Calculated properties

| compound | symmetry | case | theory | remark | result |
|---|---|---|---|---|---|
| m-HfO2 | - | W_Hf–Sn_Hf, lowest-energy configuration for each charge state | r²SCAN | the supercell may bias an open shell's anisotropy; not checked against measurements | algebraically smallest eigenvalue of Pij, the elastic dipole tensor, in the 0 charge state (positive if the crystal expands) -5.6 eV; intermediate principal elastic dipole component, charge 0 (sign convention: positive = expansive) -2.6 eV; elastic dipole tensor, max. principal value (q = 0, > 0 for expansion) -1.6 eV |
| 4H-SiC | - | N_C–N_C, lowest-energy configuration for each charge state | r²SCAN | not checked against measurements | algebraically smallest eigenvalue of Pij, the elastic dipole tensor, in the 0 charge state (positive if the crystal expands) -8.0 eV; intermediate principal elastic dipole component, charge 0 (sign convention: positive = expansive) -3.9 eV; elastic dipole tensor, max. principal value (q = 0, > 0 for expansion) 8.9 eV |
| Mg1 O1 | - | Vac_O–N_O, at the lowest point of the migration energy curve | HSE06 | a rival form or path lies close; not checked against measurements | lowest principal elastic dipole moment at charge -1 and EF = Ev (positive sign: defect expands the lattice) 6.8 eV; median eigenvalue of Pij for q = -1 and EF = Ev (positive = lattice expansion) 7.4 eV; largest elastic dipole eigenvalue at charge -1, Fermi energy at the valence-band maximum (positive if the lattice expands) 7.6 eV |
| α-quartz SiO2 | P3221, #154 | Sn_Si–Mg_Si, lowest-energy configuration for each charge state | HSE06 | the supercell may bias an open shell's anisotropy; not checked against measurements | lowest principal elastic dipole moment at charge -1 and EF = Ev (positive sign: defect expands the lattice) -4.8 eV; median eigenvalue of Pij for q = -1 and EF = Ev (positive = lattice expansion) 2.4 eV; largest elastic dipole eigenvalue at charge -1, Fermi energy at the valence-band maximum (positive if the lattice expands) 11.4 eV |
| rutile GeO2 | P42/mnm | Tc on Ge's site, in its lowest form at each charge | DD-r2SCAN | the supercell may bias an open shell's anisotropy; not checked against measurements | lowest principal elastic dipole moment at charge +1 and EF = Ev (positive sign: defect expands the lattice) 5.7 eV; median eigenvalue of Pij for q = +1 and EF = Ev (positive = lattice expansion) 7.7 eV; largest elastic dipole eigenvalue at charge +1, Fermi energy at the valence-band maximum (positive if the lattice expands) 13.2 eV |
| In1 P1 | - | Rh_In, lowest-energy configuration for each charge state | HSE06 | the spin is unsure | algebraically smallest eigenvalue of Pij, the elastic dipole tensor, in the 0 charge state (positive if the crystal expands) -10.3 eV; intermediate principal elastic dipole component, charge 0 (sign convention: positive = expansive) -5.4 eV; elastic dipole tensor, max. principal value (q = 0, > 0 for expansion) -5.4 eV |
| alpha-BeO | - | Vac_Be–Li_Be, lowest-energy configuration for each charge state | r²SCAN | the pair may not be bound; not checked against measurements | lowest principal elastic dipole moment at charge -2 and EF = Ev (positive sign: defect expands the lattice) -2.8 eV; median eigenvalue of Pij for q = -2 and EF = Ev (positive = lattice expansion) 19.6 eV; largest elastic dipole eigenvalue at charge -2, Fermi energy at the valence-band maximum (positive if the lattice expands) 19.9 eV |
| monoclinic ZrO2 | - | F_i–Ti_Zr, lowest-energy configuration for each charge state | DD-r2SCAN | not checked against measurements | lowest principal elastic dipole moment at charge -1 and EF = Ev (positive sign: defect expands the lattice) -7.3 eV; median eigenvalue of Pij for q = -1 and EF = Ev (positive = lattice expansion) -4.7 eV; largest elastic dipole eigenvalue at charge -1, Fermi energy at the valence-band maximum (positive if the lattice expands) -0.4 eV |
| BN | F-43m | Y on B's site next to a vacancy of B, in the lowest form on its migration path | r²SCAN | not checked against measurements | lowest principal elastic dipole moment at charge -3 and EF = Ev (positive sign: defect expands the lattice) 24.7 eV; median eigenvalue of Pij for q = -3 and EF = Ev (positive = lattice expansion) 57.5 eV; largest elastic dipole eigenvalue at charge -3, Fermi energy at the valence-band maximum (positive if the lattice expands) 69.4 eV |
| monoclinic Ga2O3 | - | Cl_O–Ca_Ga, lowest-energy configuration for each charge state | HSEsol | the supercell may bias an open shell's anisotropy; not checked against measurements | lowest principal elastic dipole moment at charge +1 and EF = Ev (positive sign: defect expands the lattice) 21.7 eV; median eigenvalue of Pij for q = +1 and EF = Ev (positive = lattice expansion) 27.4 eV; largest elastic dipole eigenvalue at charge +1, Fermi energy at the valence-band maximum (positive if the lattice expands) 32.2 eV |
| cubic In2O3 | - | Vac_In–Hf_In, lowest-energy configuration for each charge state | DD-r2SCAN | not checked against measurements | lowest principal elastic dipole moment at charge -2 and EF = Ev (positive sign: defect expands the lattice) 3.0 eV; median eigenvalue of Pij for q = -2 and EF = Ev (positive = lattice expansion) 4.5 eV; largest elastic dipole eigenvalue at charge -2, Fermi energy at the valence-band maximum (positive if the lattice expands) 9.9 eV |
| Al1 N1 | - | Zr_Al–Ti_Al, lowest-energy configuration for each charge state | DD-r2SCAN | not checked against measurements | lowest principal elastic dipole moment at charge +1 and EF = Ev (positive sign: defect expands the lattice) 13.9 eV; median eigenvalue of Pij for q = +1 and EF = Ev (positive = lattice expansion) 18.7 eV; largest elastic dipole eigenvalue at charge +1, Fermi energy at the valence-band maximum (positive if the lattice expands) 20.5 eV |
| Ge | - | Vac_Ge–In_Ge, lowest-energy configuration for each charge state | HSE06 | the spin is unsure | lowest principal elastic dipole moment at charge -1 and EF = Ev (positive sign: defect expands the lattice) -17.6 eV; median eigenvalue of Pij for q = -1 and EF = Ev (positive = lattice expansion) -2.0 eV; largest elastic dipole eigenvalue at charge -1, Fermi energy at the valence-band maximum (positive if the lattice expands) -2.0 eV |
| Si | - | Te_Si–S_Si, lowest-energy configuration for each charge state | r²SCAN | - | algebraically smallest eigenvalue of Pij, the elastic dipole tensor, in the 0 charge state (positive if the crystal expands) 5.0 eV; intermediate principal elastic dipole component, charge 0 (sign convention: positive = expansive) 5.0 eV; elastic dipole tensor, max. principal value (q = 0, > 0 for expansion) 8.9 eV |
| cubic Y2O3 | - | Vac_Y–Ga_Y, at the lowest point of the migration energy curve | HSE06 | a rival form or path lies close; not checked against measurements | lowest principal elastic dipole moment at charge -3 and EF = Ev (positive sign: defect expands the lattice) -2.6 eV; median eigenvalue of Pij for q = -3 and EF = Ev (positive = lattice expansion) 7.0 eV; largest elastic dipole eigenvalue at charge -3, Fermi energy at the valence-band maximum (positive if the lattice expands) 17.8 eV |
| rhombohedral LaAlO3 | R-3c, #167 | Ga_i, at the lowest point of the migration energy curve | GGA-PBEsol | rough, as the host's stress is far from linear; a rival form or path lies close; not checked against measurements | lowest principal elastic dipole moment at charge +1 and EF = Ev (positive sign: defect expands the lattice) 20.7 eV; median eigenvalue of Pij for q = +1 and EF = Ev (positive = lattice expansion) 23.8 eV; largest elastic dipole eigenvalue at charge +1, Fermi energy at the valence-band maximum (positive if the lattice expands) 38.5 eV |
| α-CaF2 | - | F_i–La_Ca, lowest-energy configuration for each charge state | DD-r2SCAN | the supercell may bias an open shell's anisotropy; not checked against measurements | lowest principal elastic dipole moment at charge +1 and EF = Ev (positive sign: defect expands the lattice) 7.1 eV; median eigenvalue of Pij for q = +1 and EF = Ev (positive = lattice expansion) 10.5 eV; largest elastic dipole eigenvalue at charge +1, Fermi energy at the valence-band maximum (positive if the lattice expands) 11.2 eV |
| C | Fd-3m, #227 | Mg_C–Al_C, lowest-energy configuration for each charge state | DD-r2SCAN | - | algebraically smallest eigenvalue of Pij, the elastic dipole tensor, in the 0 charge state (positive if the crystal expands) 19.6 eV; intermediate principal elastic dipole component, charge 0 (sign convention: positive = expansive) 57.7 eV; elastic dipole tensor, max. principal value (q = 0, > 0 for expansion) 66.2 eV |
| rutile SnO2 | - | In_Sn–F_O, lowest-energy configuration for each charge state | r²SCAN | not checked against measurements | algebraically smallest eigenvalue of Pij, the elastic dipole tensor, in the 0 charge state (positive if the crystal expands) 2.3 eV; intermediate principal elastic dipole component, charge 0 (sign convention: positive = expansive) 6.7 eV; elastic dipole tensor, max. principal value (q = 0, > 0 for expansion) 8.4 eV |
| As1 Ga1 | - | Se_As–C_As, lowest-energy configuration for each charge state | r²SCAN | - | algebraically smallest eigenvalue of Pij, the elastic dipole tensor, in the 0 charge state (positive if the crystal expands) -11.4 eV; intermediate principal elastic dipole component, charge 0 (sign convention: positive = expansive) -11.4 eV; elastic dipole tensor, max. principal value (q = 0, > 0 for expansion) -9.9 eV |
| alpha-Al2O3 | R-3c, #167 | Vac_Al–Ge_Al, lowest-energy configuration for each charge state | HSE06 | the supercell may bias an open shell's anisotropy; not checked against measurements | lowest principal elastic dipole moment at charge -1 and EF = Ev (positive sign: defect expands the lattice) 4.1 eV; median eigenvalue of Pij for q = -1 and EF = Ev (positive = lattice expansion) 7.6 eV; largest elastic dipole eigenvalue at charge -1, Fermi energy at the valence-band maximum (positive if the lattice expands) 9.5 eV |
| ordered Hf0.5Zr0.5O2 | Pc, #7 | Ti_Hf–Sr_Hf, ordered alloy, lowest-energy configuration for each charge state | DD-r2SCAN | not checked against measurements | lowest principal elastic dipole moment at charge -2 and EF = Ev (positive sign: defect expands the lattice) 11.4 eV; median eigenvalue of Pij for q = -2 and EF = Ev (positive = lattice expansion) 14.9 eV; largest elastic dipole eigenvalue at charge -2, Fermi energy at the valence-band maximum (positive if the lattice expands) 24.4 eV |